First-principles data

gaseous AsH2(SMe)⁺, doublet, cation of: (methanethiolato)arsine
functional: ωB97X-D3(BJ)
Hirshfeld charge on As: 0.39 e
Hirshfeld atomic charge of each terminal H bound to the As centre: 0.06 e
Hirshfeld charge on the methanethiolato ligand: 0.48 e
Hirshfeld N$_α$ − N$_β$ for the As atom: 0.30
Hirshfeld spin on each terminal H bound directly to the central As: 0.05
Hirshfeld spin population on the methanethiolato ligand: 0.62

amorphous InGaZnO$_4$ quenched at 270 K/ps, In atom (bonded to 4 O; 3.66 Å from the defect) at an O vacancy (charge +2; the missing O was bonded to 1 In, 1 Ga and 1 Zn; nearest metals In at 1.9 Å, Zn at 2.0 Å, Ga at 2.5 Å, Ga at 3.1 Å and Ga at 3.3 Å)
functional: DFT-r2SCAN
remark: not checked against measurements; a learned potential made the glass; without the cell's charged background, about 0.2 eV higher per unit of positive charge; with the core hole its sign may differ
initial-state In 1s core-level shift (CLS) from the mean In binding energy in the defect-free film: 0.24 eV
defect-induced initial-state shift in the In 1s binding energy of the same atom: 0.04 eV

LaOs$_4$Sb$_{12}$ (Im$\bar{3}$, #204), r2SCAN-relaxed structure
functional: DFT-HSE06
product of bulk resistivity and electron mean free path, ρ₀λ, for constant mean free path: 36.9 ×10⁻¹⁶ Ω m²

the reaction Al(N(CH3)2)3* + RuF5* → Al(N(CH3)2)3F* + RuF4* on Al-terminated RuAl(100)
functional: rev-vdW-DF2
remark: this method missed its lab check; the saddle has no imaginary mode on a rigid slab; further bonds break past the saddle
E$_{TS}$ − E$_{IS}$, with the reactants adsorbed separately as the initial state: 0.12 eV

Al$_4$Ca (I4/mmm, #139), off-center Cl on the Al site, Al 4e site
functional: PBEsol + defect scattering theory
remark: not checked against measurements; a host atom left its site as it relaxed
Tr(Δρ$_0$)/(3c) (c → 0): 25.1 μΩ cm per at.%

monoclinic (P21/c) ZrO2 with Pr on 6.25% of the cation sites and compensating vacancies on 1.56% of the O sites, stress-free, one quasi-random Zr30Pr2O63 cell
functional: r2SCAN+rVV10
mean Bader charge on Pr atoms: 2.21 e
mean Bader charge on Zr atoms: 2.68 e
mean Bader charge on O atoms: -1.35 e

hydroxylated monoclinic HfO$_2$ ($\bar{1}$11) facet with 2.3 terminal OH and 2.3 μ-OH groups per nm², F atom (in F5W; bonded to W; F-W 1.85 Å) of the adsorbed product of the step O-H* + WF6 → O-WF5* + HF, adsorbed at a surface density of 0.76 × 10¹⁴ per cm²
functional: r2SCAN ΔSCF on r2SCAN+rVV10 geometries
remark: its lab check passed, but had no case like this; the product may have lower forms
F 1s core ionization energy (relative to the vacuum level of the surface with no adsorbate, calibrated using one experimental peak): 689.85 eV

gaseous SeH(NMe2), name: (dimethylamido)hydridoselenium
functional: binary-encounter-Bethe (BEB) theory on Hartree-Fock orbitals with an ωB97M-V threshold
remark: not checked against measurements
ionization rate constant K$_{iz}$ for Maxwellian electrons at T$_e$ = 2 eV: 4.5e-16 m³/s
ionization rate constant K$_{iz}$ for Maxwellian electrons at T$_e$ = 3 eV: 3.1e-15 m³/s
ionization rate constant K$_{iz}$ for Maxwellian electrons at T$_e$ = 5 eV: 1.8e-14 m³/s
ionization rate constant K$_{iz}$ for Maxwellian electrons at T$_e$ = 10 eV: 8.8e-14 m³/s

3C polytype of SiC (F-43m) with aluminum substituting for 3.12% of the silicon at a dopant density of 1.5×10²¹ cm⁻³, non-SOC calculation, ordered array of neutral impurities, host at its undoped r2SCAN lattice constants
functional: HSE06 on r2SCAN geometries
remark: not checked against measurements
E$_{VBM}$ − E$_F$ (pristine host, rigid bands, equal hole concentration): 0.164 eV
electronic density of states at E$_F$ from the undoped band structure, held rigid with the same number of valence band holes: 1.3e+22 per eV per cm³

Si$_{0.5}$Ge$_{0.5}$(100)-(2×1):H (one H per dimer atom), etch step (*Si)SiF3 + HF(g) → *SiH + SiF4(g) (HF breaking the last Si-Si back bond; once the site has reacted with 2 HF), cleaving the 2.33 Å bond of the Si initially bound to F (1.58, 1.59, 1.59 Å) and a second Si (2.33 Å), 1.22 nm² slab cell
functional: transition-state theory on RPBE//r2SCAN+rVV10
remark: r2SCAN+rVV10 missed its lab check on barriers; one random arrangement of the alloy
common logarithm of the rate in s⁻¹ per empty site for crossing the barrier from the gas at 1 Torr and 25 °C: -21.6
common logarithm of the rate in s⁻¹ per empty site for crossing the barrier from the gas at 1 Torr and 250 °C: -11.2
common logarithm of the rate in s⁻¹ per empty site for crossing the barrier from the gas at 1 Torr and 600 °C: -5.5

V2N (P-31m), Al migration by the vacancy mechanism, on V's site, paired with a vacancy of V
functional: DFT-r2SCAN
Bader charge of Al in the lowest-energy configuration: 1.74 e
μ(Al) in the lowest-energy state: 0.0 μ_B
ΔV$_{rel}$ (ground state): -2.0 Å3
closest Al-N contact in the lowest-energy structure: 1.96 angstrom

P–SH bond cleavage in gas-phase P(SH)
functional: B2GP-PLYP-D3(BJ)//ωB97X-D3(BJ)
remark: not checked against measurements; a ground state's spin is unsure
energy required to break the bond at T = 0 K: 2.66 eV

TaC (tantalum(IV) carbide) (Fm$\bar{3}$m, #225), Au diffusion by exchange with a vacancy, replacing carbon, with a carbon-site vacancy as its partner
functional: PBEsol on r2SCAN geometries
remark: not checked against measurements
solute–vacancy binding energy (positive = attractive): 0.12 eV

Au monomer at an A step, the kind with square microfacets, on Au(111)
functional: r2SCAN+rVV10
remark: this method missed its lab check on metal adatoms
adsorption energy at the step foot, relative to the free atom (negative = bound): -3.627 eV

bare GaAs(001)-β2(2×4), reaction H2O(g) → OH* + H* (dissociative adsorption) at the two atoms of one dimer (bare As and bare As), top-dimer site, 2.55 nm² simulation cell
functional: ωB97M-V//r2SCAN+rVV10
remark: r2SCAN+rVV10 missed its lab check on barriers
activation barrier relative to the adsorbed state: 3.36 eV
apparent barrier referenced to separated reactants: 2.49 eV
barrier for the reverse reaction: 1.43 eV

InP (F-43m) with Cd on 3.12% of the In sites (6.1×10²⁰ cm⁻³), periodic array of neutral dopants, at the undoped r2SCAN+rVV10 lattice, no spin-orbit coupling
functional: DFT-r2SCAN
remark: the same calculation in HSE06 missed its lab check
band-filling shift of the absorption edge for as many holes in the rigid bands of the dopant-free host: 0.324 eV
Drude effective mass for an equal density of holes in the rigid bands of the undoped host: 0.512 m_0
unscreened free-carrier plasma energy from rigid emptying of the undoped host's valence bands to the same hole concentration: 1.28 eV

Pt (111), bare, HfCl4 adsorbed on a full inhibitor layer of acetic acid (bound by AcOH → C2H3O2* + ½ H2; 7.2 per nm²), 1.67 nm² supercell
functional: rev-vdW-DF2//r2SCAN+rVV10
remark: not checked against measurements
E$_{ads}$ of the molecule (negative = bound): -0.28 eV

gas-phase reaction VMeCl3 → VCl3 + Me
functional: a collision-limit estimate on CCSD(T)//PBE0-D3(BJ)
remark: not checked against measurements; the program warned about an electronic state
log10(k∞,max/s⁻¹) at 200 °C: -3.9
log10(k∞,max/s⁻¹) at 300 °C: -0.2
log10(k∞,max/s⁻¹) at 400 °C: 2.5

amorphous Si$_3$N$_4$ with 4.3×10¹⁴ cm⁻² NH$_2$ and 4.3×10¹⁴ cm⁻² NH, reaction N-H* + Hf(NMe2)4 → N-Hf(NMe2)3* + HNMe2 (Hf(NMe2)4 = tetrakis(dimethylamido)hafnium) at a full inhibitor layer of CF3COOH (bound by CF3COOH + NH2* → C2O2F3* + NH3; 3.4 per nm²), cell footprint 1.16 nm², gas pressure set to 10 Pa
functional: transition-state theory on rev-vdW-DF2//r2SCAN+rVV10
remark: not checked against measurements; its edge-sharing tetrahedra may be unusually reactive; one patch of a glass that a learned potential made; the slab has a lower form; with estimated vibrations
Arrhenius E$_a$ of the reaction from the adsorbed state at 250 °C: 1.50 eV
log10 of the first-order rate constant for reaction of the adsorbed species, in s⁻¹, at 250 °C: -5.2
log10 of the reactive sticking probability at 250 °C: -20.6

the aqueous equilibrium [ZnF(H2O)5]⁺ + F⁻ ⇌ [ZnF2(H2O)4] + H2O
functional: LC-ωPBE-D3(BJ)/SMD//B3LYP-D4 with no outer waters
remark: the same calculation in ωB97M-V/SMD missed its lab check; the method's mean absolute error on like measurements is 8.8 log units
log K for binding at 25 °C: 10.6

HF + SiHF$_2$(OH) → SiF$_3$(OH) + H$_2$ (in water), 1 molar in pure water, molecules treated as undissociated, explicit solvent omitted
functional: DLPNO-CCSD(T)/CBS//B3LYP-D4 plus ωB97M-V/SMD solvation
remark: checked against only a few measurements; the continuum hydrates HF too weakly
Gibbs free energy change for the reaction at 25 °C: -108.5 kJ/mol

anatase TiO$_2$:Ga,Mo (2 Ga and 1 Mo at Ti sites, 16-formula-unit cell), most stable ordering identified (P$\bar{4}$m2), optimized at zero stress, undistorted anatase axes labeled so that a ≤ b
functional: r2SCAN+rVV10
remark: not checked against measurements
a-axis length: 3.769 angstrom
unit-cell edge length b: 3.769 angstrom
length of lattice vector c: 9.612 angstrom
cell volume per formula unit: 34.14 Å3

Si (elemental silicon), Cu$_\text{Si}$ defect, μ$_{tot}$(q = 0) = 1 μB, μ$_{tot}$(q = -1) = 0 μB
functional: HISS + one-dimensional multiphonon theory with HSE06 coupling
remark: the spin is unsure; a lower electronic state was found; a real capture probably passes through an excited state; from an extrapolated curve; such values missed their lab check badly, and real capture can be far faster
electron capture cross-section σ$_n$ at 300 K via direct multiphonon emission, defect charge q = 0 before capture: 4.2e-16 cm²

gaseous SiH3I, name: iodosilane
functional: ωB97M-V without VV10//ωB97X-D3(BJ)
remark: not checked against measurements
mean static electronic polarizability volume α′: 9.40 Å3